Compound & Symmetry & Method & Result \\
\hline
CsCl-type LaSb & - & HSE & mean density of states in a window of roughly ±0.2 eV centred on E$_F$ 0.413 states/eV per atom; average band velocity magnitude at E$_F$ 4.887 10⁵ m/s \\
orthorhombic BeHgZn₃Se₅ & Imm2 & r²SCAN & conduction-band effective mass 0.13 m_e \\
Hf5C4O & R-3m & SOGGA & mean density of states in a window of roughly ±0.2 eV centred on E$_F$ 0.271 states/eV per atom \\
Ti$_4$Ir$_2$Si$_3$Ge & Immm & r2SCAN+SOC & theoretical band gap E$_g$ 0.0 eV \\